According to PET-OMAD-S (machine-learned potential), the ordered Hf0.5Ti0.5MoSi2 (100) surface (C2/m, #12) (12.5 Å thick layer) has a surface formation energy of 2.40 J/m².

According to r²SCAN, the (010) surface of TaWMo2 (Cmm2) (4.6 Å film) has a surface formation energy of 2.98 J/m².

According to PET-OMat-S (machine-learned potential), the CoB (001) surface (Pnma, #62) (3.9 Å thick layer) has a surface formation energy of 2.86 J/m².

At the MACE-MPA-0 (machine-learned potential) level, the TiNbB2 (010) surface (Amm2, #38) (9.9 Å thick layer) shows a surface formation energy of 3.13 J/m².